Computed values

| Formula | Space group | Theory | Remark | ΔH_f [eV atom⁻¹] | lab value |
|---|---|---|---|---|---|
| monoclinic wolframite scandium niobate | - | PBE | doubtful: it includes the strain energy of another functional's geometry | -3.0 | - |
| GeVCSn | P3m1 | LAK | doubtful: it includes the strain energy of another functional's geometry | 0.7 | - |
| orthorhombic Mn2MgB2 | Cmmm, no. 65 | PBEsol | - | -0.3 | - |
| theta-tantalum nitride | - | revPBE | - | -1.0 | TaN (phase not stated): formation enthalpy -58.2 kcal/mol (298 K) |